Calculated properties

(101) face of alpha-cristobalite SiO2 carrying 4.9 hydroxyls per square nanometre as single silanols, surface O atom (bonded to Si, and to Zr of the adsorbate; 0.3 Å below the adsorbate-free surface's top heavy atom) beside the adsorbed product of the step O-Zr(C5H5)(NMe2)2* + NH3 → O-Zr(C5H5)(NH2)(NMe2)* + HNMe2 (earlier: ZrCp(NMe2)3 binds at O-H and loses NMe2 as HNMe2), coverage 0.61 × 10¹⁴ cm⁻² by r2SCAN+rVV10 (remark: the product may have lower forms) -> O-Si bond distance 1.60 Å, surface–adsorbate O–Zr bond length 1.99 Å
OH/H-terminated Si(100)-(2×1) (one of each per dimer, all OH on the same side of the dimer row), surface O atom (bonded to Si; accepting an H bond from O; 0.1 Å above the adsorbate-free surface's top heavy atom) beside reacted 1,3-dimethylimidazol-2-ylidene (turned into C5H9N2 (with H from the slab, with no bond to the surface)), coverage 0.85 × 10¹⁴ cm⁻² by r2SCAN+rVV10 (remark: other products may be lower) -> O-Si bond distance 1.59 Å, r(H···A) as hydrogen-bond acceptor from O–H 1.87 Å
sinoite (Si2N2O), O antisite on the N site, q = -1, point group C1 by HSE06 at r2SCAN's lattice -> defect bond length d_O-Si (shortest) 1.582 Å
zincblende SiGe, O in an interstitial position, alloy with long-range order, defect charge 0, defect symmetry Cs by PBEsol at r2SCAN's lattice -> O-Si bond distance at the defect in the 64-site cell with one k-point 1.624 Å